Computed values

When the band of the N-H stretch of weakly hydrogen-bonded NH2 bonded to Hf and Si (the higher in wavenumber of 2 such; one mode per cell) at the reacting site after the step N-H* + Hf(NEtMe)4 → N-Hf(NEtMe)3* + HNEtMe on SiO$_2$(101) (α-cristobalite, 4.9 NH$_2$/nm²) (1.6 nm² surface cell) is calculated with r2SCAN+rVV10 (remark: not checked against measurements; one of several forms of this termination; the product may have lower forms), the IR band intensity per simulation cell (electric field along the surface normal) is 22 km/mol.